Calculated properties

ZrSi2 in Cmcm, Na migration by the vacancy mechanism, on Si's site, paired with a vacancy of Si, axes c < a < b / PBEsol on r2SCAN geometries (remark: not checked against measurements) / Eb(solute–vacancy), with Eb > 0 for attraction -0.09 eV
fluorinated In2O3(111) (bixbyite) with 3.4 μ-F per nm², recoil ejection of O from the surface, kick 25° from the outward normal at a random open azimuth to the O atom, which has 3 O-In bonds to the surface and lies 0.63 Å below the highest atom, 1.78 nm² cell at 0 K / r2SCAN molecular dynamics (remark: not checked against measurements) / outward kinetic energy of escaped oxygen (estimated, 7.707 eV recoil) 0.11 eV / outward kinetic energy of escaped oxygen (estimated, 8.131 eV recoil) 0.50 eV / outward kinetic energy of escaped oxygen (estimated, 9.995 eV recoil) 2.14 eV
interstitial P atom beneath the Cu(100) surface, 1.7 P atoms/nm², most stable site 2.15 to 4.3 Å deep / rev-vdW-DF2 / wavenumber ν̃ of the lowest of three localised phosphorus vibrations in a static lattice 292 cm^-1 / ν_mid(P) (middle of 3 modes, fixed host) 343 cm^-1 / P vib. freq. (fixed host, max. of 3 modes) 428 cm^-1
vapor-phase conversion of SiH2(OCH3)2 and BH3 into SiH3OCH3 and BH2OCH3 by exchange of ligands / PBE0-D3(BJ)//ωB97X-D3(BJ) (remark: not checked against measurements) / singlet TS enthalpy relative to isolated reactants (T = 298 K) -31.2 kJ mol⁻¹